{"formula": "In6S2Se3Te", "sg": "Cm, No. 8", "xc": "HSE06", "remark": "doubtful: it includes the strain energy of another functional's geometry", "In2SeS–In2SeTe mixing energy (R3m endmembers as reference) [meV per atom]": -6.133}